1. wz-AlN:Zn,Sn with 4.17% Zn and 4.17% Sn as percentages of all cation sites, σ = 0, monodomain, single SQS configuration, Al44Zn2Sn2N48: HSE06 (remark: not checked against measurements) second-order elastic constant C11 390 GPa, second-order elastic constant C12 138 GPa, second-order elastic constant C13 108 GPa, second-order elastic constant C33 370 GPa, second-order elastic constant C44 115 GPa
2. wz-GaN:Ca,Ti with 4.17% Ca and 4.17% Ti as percentages of all cation sites, σ = 0, monodomain, single SQS configuration, Ga44Ca2Ti2N48: r2SCAN (remark: not checked against measurements) second-order elastic constant C11 331 GPa, second-order elastic constant C12 132 GPa, second-order elastic constant C13 102 GPa, second-order elastic constant C33 350 GPa, second-order elastic constant C44 89 GPa
3. wurtzite-structure BeO with 8.33% of its cation sites occupied by Zn, σ = 0, monodomain, single SQS configuration, Be44Zn4O48: PBEsol (remark: not checked against measurements) second-order elastic constant C11 397 GPa, second-order elastic constant C12 128 GPa, second-order elastic constant C13 99 GPa, second-order elastic constant C33 429 GPa, second-order elastic constant C44 121 GPa
4. wurtzite-structure AlN with 4.17% of its cation sites occupied by B, single-domain (0001) epitaxial film, -3% biaxial strain, alloy modeled by one Al46B2N48 SQS: r2SCAN+rVV10 (remark: not checked against measurements) second-order elastic constant C11 479 GPa, second-order elastic constant C12 191 GPa, second-order elastic constant C13 115 GPa, second-order elastic constant C33 480 GPa, second-order elastic constant C44 112 GPa
5. ZrO2 (Pca2₁) doped with Sn at 3.12% of the cation sublattice, stress-free, one Zr31SnO64 SQS, monodomain, 1 = long axis, 3 = polarization direction with fluorite as the nonpolar reference: LDA (remark: not checked against measurements) second-order elastic constant C11 393 GPa, second-order elastic constant C22 391 GPa, second-order elastic constant C33 371 GPa, second-order elastic constant C23 131 GPa, second-order elastic constant C13 123 GPa, second-order elastic constant C12 162 GPa
6. polar Pca2₁ HfO2 containing Y on 6.25% of cation sites together with compensating O-site vacancies on 1.56% of O sites, (111) thin film under -3% epitaxial strain, equal biaxial, one Hf30Y2O63 SQS supercell, single-domain, Cartesian 1 along the longest lattice vector of the polar cell, 3 along +P with fluorite as the zero of polarization: r2SCAN+rVV10 (remark: not checked against measurements) second-order elastic constant C11 445 GPa, second-order elastic constant C22 419 GPa, second-order elastic constant C33 404 GPa, second-order elastic constant C23 146 GPa, second-order elastic constant C13 157 GPa, second-order elastic constant C12 195 GPa
7. wurtzite AlN with Zn on 4.17% of the cation sites and V on 2.08% of the cation sites, stress-free, one quasi-random Al45Zn2VN48 cell, single domain: HSE06 (remark: not checked against measurements) second-order elastic constant C11 392 GPa, second-order elastic constant C12 140 GPa, second-order elastic constant C13 111 GPa, second-order elastic constant C33 365 GPa, second-order elastic constant C44 117 GPa
8. Hf0.5Zr0.5O2 (Pca2₁), (001) thin film under -1% epitaxial strain, equal biaxial, one Hf16Zr16O64 SQS supercell, single-domain, Cartesian 1 along the longest lattice vector of the polar cell, 3 along +P with fluorite as the zero of polarization: r2SCAN (remark: not checked against measurements) second-order elastic constant C11 419 GPa, second-order elastic constant C22 411 GPa, second-order elastic constant C33 411 GPa, second-order elastic constant C23 141 GPa, second-order elastic constant C13 125 GPa, second-order elastic constant C12 172 GPa
9. wurtzite-structure Al0.67Sc0.33N with 16.7% of its cation sites occupied by Ga, single-domain (0001) epitaxial film, -2% biaxial strain, alloy modeled by one Al24Sc16Ga8N48 SQS: r2SCAN (remark: not checked against measurements) second-order elastic constant C11 323 GPa, second-order elastic constant C12 160 GPa, second-order elastic constant C13 133 GPa, second-order elastic constant C33 273 GPa, second-order elastic constant C44 82 GPa
10. wz-AlN:Mg,Hf with 8.33% Mg and 8.33% Hf as percentages of all cation sites, σ = 0, monodomain, single SQS configuration, Al40Mg4Hf4N48: r2SCAN (remark: not checked against measurements) second-order elastic constant C11 356 GPa, second-order elastic constant C12 139 GPa, second-order elastic constant C13 114 GPa, second-order elastic constant C33 305 GPa, second-order elastic constant C44 110 GPa
11. orthorhombic Pca2_1 Hf0.5Zr0.5O2 with La and Ce on 12.5% and 6.25% of the cation sites and compensating V_O on 3.12% of the O sites, stress-free, one Hf13Zr13La4Ce2O62 SQS, monodomain, 1 = long axis, 3 = polarization direction with fluorite as the nonpolar reference: PBEsol (remark: not checked against measurements; the polar phase is strongly distorted) second-order elastic constant C11 322 GPa, second-order elastic constant C22 360 GPa, second-order elastic constant C33 356 GPa, second-order elastic constant C23 133 GPa, second-order elastic constant C13 115 GPa, second-order elastic constant C12 128 GPa
12. wurtzite Al0.67Sc0.33N with 6.25% Ca on the cation sublattice compensated by V_N on 2.08% of N sites, σ = 0, monodomain, single SQS configuration, Al29Sc16Ca3N47: r2SCAN (remark: not checked against measurements) second-order elastic constant C11 261 GPa, second-order elastic constant C12 133 GPa, second-order elastic constant C13 119 GPa, second-order elastic constant C33 200 GPa, second-order elastic constant C44 93 GPa
13. wz-AlN:Li,Ta with 12.5% Li and 12.5% Ta as percentages of all cation sites, σ = 0, monodomain, single SQS configuration, Al36Li6Ta6N48: HSE06 (remark: not checked against measurements) second-order elastic constant C11 304 GPa, second-order elastic constant C12 141 GPa, second-order elastic constant C13 111 GPa, second-order elastic constant C33 195 GPa, second-order elastic constant C44 106 GPa
14. polar Pca2₁ HfO2 containing Mg on 3.12% of cation sites together with compensating O-site vacancies on 1.56% of O sites, stress-free, one Hf31MgO63 SQS, monodomain, 1 = long axis, 3 = polarization direction with fluorite as the nonpolar reference: r2SCAN (remark: not checked against measurements) second-order elastic constant C11 369 GPa, second-order elastic constant C22 401 GPa, second-order elastic constant C33 404 GPa, second-order elastic constant C23 130 GPa, second-order elastic constant C13 107 GPa, second-order elastic constant C12 139 GPa
15. ZrO2 (Pca2₁) doped with Si at 6.25% of the cation sublattice, stress-free, one Zr30Si2O64 SQS, monodomain, 1 = long axis, 3 = polarization direction with fluorite as the nonpolar reference: r2SCAN (remark: not checked against measurements; the polar phase is strongly distorted) second-order elastic constant C11 272 GPa, second-order elastic constant C22 359 GPa, second-order elastic constant C33 369 GPa, second-order elastic constant C23 125 GPa, second-order elastic constant C13 82 GPa, second-order elastic constant C12 104 GPa
16. Y-doped polar orthorhombic (Pca2_1) HfO2 with Y on 6.25% of cation sites, compensating vacancies on 1.56% and uncompensated vacancies on 3.12% of the O sites, stress-free, one Hf30Y2O61 SQS, monodomain, 1 = long axis, 3 = polarization direction with fluorite as the nonpolar reference: HSE06 (remark: not checked against measurements; an electronic state is unsure) second-order elastic constant C11 355 GPa, second-order elastic constant C22 387 GPa, second-order elastic constant C33 376 GPa, second-order elastic constant C23 126 GPa, second-order elastic constant C13 106 GPa, second-order elastic constant C12 141 GPa
17. wurtzite-structure GaN with 50% of its cation sites occupied by Sc, single-domain (0001) epitaxial film, +3% biaxial strain, alloy modeled by one Ga24Sc24N48 SQS: r2SCAN+rVV10 (remark: not checked against measurements) second-order elastic constant C11 251 GPa, second-order elastic constant C12 145 GPa, second-order elastic constant C13 122 GPa, second-order elastic constant C33 126 GPa, second-order elastic constant C44 105 GPa
18. polar Pca2₁ ZrO2 containing Ga on 6.25% of cation sites together with compensating O-site vacancies on 1.56% of O sites, (001) thin film under -3% epitaxial strain, equal biaxial, one Zr30Ga2O63 SQS supercell, single-domain, Cartesian 1 along the longest lattice vector of the polar cell, 3 along +P with fluorite as the zero of polarization: PBEsol (remark: not checked against measurements) second-order elastic constant C11 406 GPa, second-order elastic constant C22 387 GPa, second-order elastic constant C33 418 GPa, second-order elastic constant C23 161 GPa, second-order elastic constant C13 131 GPa, second-order elastic constant C12 208 GPa
19. wurtzite AlN doped with O (12.5% of anion sites), charge-compensated by cation vacancies (4.17% of cation sites), Al46N42O6 supercell, cell relaxed to zero stress, no domain walls: HSE06 (remark: not checked against measurements) second-order elastic constant C11 367 GPa, second-order elastic constant C12 128 GPa, second-order elastic constant C13 104 GPa, second-order elastic constant C33 345 GPa, second-order elastic constant C44 113 GPa
20. wz-GaN:Mg,Zr with 8.33% Mg and 8.33% Zr as percentages of all cation sites, σ = 0, monodomain, single SQS configuration, Ga40Mg4Zr4N48: PBEsol (remark: not checked against measurements) second-order elastic constant C11 302 GPa, second-order elastic constant C12 128 GPa, second-order elastic constant C13 102 GPa, second-order elastic constant C33 303 GPa, second-order elastic constant C44 79 GPa
21. polar orthorhombic (Pca21) HfO2 with Si on 3.12% of the cation sites and Sn on 3.12% of the cation sites, stress-free, one quasi-random Hf30SiSnO64 cell, single domain, axis 1 the long one and 3 along the polarization as counted from fluorite: r2SCAN (remark: not checked against measurements) second-order elastic constant C11 290 GPa, second-order elastic constant C22 381 GPa, second-order elastic constant C33 388 GPa, second-order elastic constant C23 122 GPa, second-order elastic constant C13 73 GPa, second-order elastic constant C12 105 GPa
22. In-doped wurtzite ZnO with In on 12.5% of cation sites and charge-compensating vacancies on 6.25% of cation sites, σ = 0, monodomain, single SQS configuration, Zn39In6O48: r2SCAN (remark: not checked against measurements) second-order elastic constant C11 169 GPa, second-order elastic constant C12 104 GPa, second-order elastic constant C13 87 GPa, second-order elastic constant C33 153 GPa, second-order elastic constant C44 35 GPa
23. polar orthorhombic (Pca21) HfO2 with Ce on 6.25% of the cation sites, (111) film at -3% biaxial strain, one quasi-random Hf30Ce2O64 cell, single domain, axis 1 the long one and 3 along the polarization as counted from fluorite: r2SCAN+rVV10 (remark: not checked against measurements) second-order elastic constant C11 456 GPa, second-order elastic constant C22 430 GPa, second-order elastic constant C33 404 GPa, second-order elastic constant C23 152 GPa, second-order elastic constant C13 154 GPa, second-order elastic constant C12 196 GPa
24. wurtzite AlN with La on 16.7% of the cation sites, (0001) film at +2% biaxial strain, one quasi-random Al40La8N48 cell, single domain: PBEsol (remark: not checked against measurements) second-order elastic constant C11 248 GPa, second-order elastic constant C12 107 GPa, second-order elastic constant C13 99 GPa, second-order elastic constant C33 254 GPa, second-order elastic constant C44 79 GPa
25. wurtzite-structure GaN with 16.7% of its cation sites occupied by La, single-domain (0001) epitaxial film, -3% biaxial strain, alloy modeled by one Ga40La8N48 SQS: PBEsol (remark: not checked against measurements) second-order elastic constant C11 271 GPa, second-order elastic constant C12 152 GPa, second-order elastic constant C13 114 GPa, second-order elastic constant C33 304 GPa, second-order elastic constant C44 54 GPa
26. wurtzite-structure AlN with 16.7% of its cation sites occupied by Lu, single-domain (0001) epitaxial film, +1% biaxial strain, alloy modeled by one Al40Lu8N48 SQS: r2SCAN (remark: not checked against measurements) second-order elastic constant C11 321 GPa, second-order elastic constant C12 128 GPa, second-order elastic constant C13 117 GPa, second-order elastic constant C33 269 GPa, second-order elastic constant C44 109 GPa
27. wz-ZnO:Li,Sc with 16.7% Li and 16.7% Sc as percentages of all cation sites, σ = 0, monodomain, single SQS configuration, Zn32Li8Sc8O48: r2SCAN+rVV10 (remark: not checked against measurements) second-order elastic constant C11 171 GPa, second-order elastic constant C12 112 GPa, second-order elastic constant C13 98 GPa, second-order elastic constant C33 129 GPa, second-order elastic constant C44 42 GPa
28. wz-AlN:Sr,Hf with 25% Sr and 25% Hf as percentages of all cation sites, σ = 0, monodomain, single SQS configuration, Al24Sr12Hf12N48: r2SCAN (remark: not checked against measurements) second-order elastic constant C11 209 GPa, second-order elastic constant C12 112 GPa, second-order elastic constant C13 99 GPa, second-order elastic constant C33 162 GPa, second-order elastic constant C44 66 GPa
29. wurtzite-structure AlN with 6.25% of its cation sites occupied by B, σ = 0, monodomain, single SQS configuration, Al45B3N48: LDA (remark: not checked against measurements) second-order elastic constant C11 409 GPa, second-order elastic constant C12 146 GPa, second-order elastic constant C13 116 GPa, second-order elastic constant C33 384 GPa, second-order elastic constant C44 120 GPa
30. wz-AlN:Zn,Ti with 16.7% Zn and 16.7% Ti as percentages of all cation sites, single-domain (0001) epitaxial film, 0% biaxial strain, alloy modeled by one Al32Zn8Ti8N48 SQS: r2SCAN+rVV10 (remark: not checked against measurements) second-order elastic constant C11 341 GPa, second-order elastic constant C12 144 GPa, second-order elastic constant C13 122 GPa, second-order elastic constant C33 297 GPa, second-order elastic constant C44 97 GPa
31. wz-GaN:Zn,Hf with 16.7% Zn and 16.7% Hf as percentages of all cation sites, σ = 0, monodomain, single SQS configuration, Ga32Zn8Hf8N48: r2SCAN (remark: not checked against measurements) second-order elastic constant C11 296 GPa, second-order elastic constant C12 133 GPa, second-order elastic constant C13 112 GPa, second-order elastic constant C33 274 GPa, second-order elastic constant C44 78 GPa
32. wz-GaN:Ca,Hf with 25% Ca and 25% Hf as percentages of all cation sites, σ = 0, monodomain, single SQS configuration, Ga24Ca12Hf12N48: HSE06 (remark: not checked against measurements) second-order elastic constant C11 219 GPa, second-order elastic constant C12 120 GPa, second-order elastic constant C13 107 GPa, second-order elastic constant C33 163 GPa, second-order elastic constant C44 66 GPa